{"compound": "bilayer of α-In2Se3-type Al2Te3 (fourfold side up) on α-In2Se3-type Al2Te3 (fourfold side down) in AbBcA CaBbC stacking", "system": "sites lettered from the bottom, anions in capitals", "method": "optB86b-vdW", "remark": "not checked against measurements", "interlayer shear frequency ωS in the rigid-layer model [1/cm]": 11.0, "rigid-layer breathing mode frequency [1/cm]": 21.1}